First-principles data

| Formula | Case | Method | Remark | s-orbital spin population in the atom's PAW sphere [electrons] | on-site p spin magnetisation within the PAW radius [electrons] |
|---|---|---|---|---|---|
| amorphous InGaZnO4 of low density (5.24 g/cm³) | O atom (neighbours Ga at 1.86 Å (which has 3 O), Ga at 1.88 Å (4 O), In at 2.08 Å (5 O); 2.97 Å from the defect) at an O vacancy (charge +1; the missing O was bonded to 2 In and 1 Ga; nearest metals Ga at 1.8 Å, In at 2.3 Å, In at 2.4 Å, Ga at 3.2 Å and In at 3.4 Å) | HSE06 on r²SCAN geometries | a learned potential made the glass; this form is never the stable one in HSE06 | 0.005 | 0.040 |